- tetragonal Mo4Ta (I4/mmm): mBEEF calculated band gap 0.00 eV
- trigonal Hg3Cd3Se5Te (P3m1): HISS volume 29.6 Å³ per atom